First-principles data

Q: What does LAK with a full core hole on r²SCAN geometries give for an O atom (neighbours Zn at 1.88 Å (which has 4 O), Zn at 1.93 Å (4 O), In at 2.07 Å (5 O); 3.32 Å from the defect) at an O vacancy (charge 0; the missing O was bonded to 3 In; nearest metals In at 1.8 Å, In at 1.9 Å, In at 2.3 Å, Zn at 3.1 Å and Zn at 3.2 Å) in amorphous In-Zn oxide (In:Zn = 1:5) (1 eV broadening, energy scale calibrated to ZnO's measured peak) (remark: such values missed their lab check; a learned potential made the glass)?
A: The X-ray absorption peak energy E$_{p}$ (O K edge, 5th of 5 peaks) is 546.8 eV.

Q: What does r²SCAN with half a core hole give for an O atom (neighbours In at 2.04 Å (which has 4 O), In at 2.13 Å (5 O), In at 2.16 Å (6 O)) in amorphous InGaZnO4 of low density (5.53 g/cm³) (defect-free, quenched sample 7, 1 eV broadening, energy scale calibrated to ZnO's measured peak) (remark: such values missed their lab check; a learned potential made the glass)?
A: The X-ray absorption peak energy E$_{p}$ (O K edge, 5th of 6 peaks) is 543.1 eV and the X-ray absorption peak energy E$_{p}$ (O K edge, 6th of 6 peaks) is 546.2 eV.

Q: What does r²SCAN with half a core hole give for an O atom (neighbours In at 2.04 Å (which has 5 O), In at 2.08 Å (5 O), In at 2.20 Å (6 O)) in indium zinc oxide (amorphous, 5 In per 1 Zn) (defect-free, quenched sample 5, 1 eV broadening, energy scale calibrated to ZnO's measured peak) (remark: such values missed their lab check; a learned potential made the glass)?
A: The X-ray absorption peak energy E$_{p}$ (O K edge, 5th of 5 peaks) is 546.5 eV.

Task: estimate the LAK with a full core hole on r²SCAN geometries result for an O atom (neighbours Zn at 1.91 Å (which has 4 O), Zn at 1.93 Å (4 O), Zn at 1.95 Å (4 O)) in gallium zinc oxide (amorphous, 1 Ga per 5 Zn) (defect-free, quenched sample 7, 1 eV broadening, energy scale calibrated to ZnO's measured peak) (remark: such values missed their lab check; a learned potential made the glass).
Answer: X-ray absorption peak energy E$_{p}$ (O K edge, 5th of 5 peaks) 545.3 eV

Q: What does r²SCAN with half a core hole give for an O atom (neighbours Ga at 1.86 Å (which has 4 O), Ga at 2.09 Å (6 O), In at 2.19 Å (6 O), In at 2.40 Å (6 O)) in indium gallium oxide (amorphous, 3 In per 1 Ga) (defect-free, quenched sample 6, rearranged to a lower form, 1 eV broadening, energy scale calibrated to ZnO's measured peak) (remark: such values missed their lab check; a learned potential made the glass)?
A: The X-ray absorption peak energy E$_{p}$ (O K edge, 5th of 5 peaks) is 546.0 eV.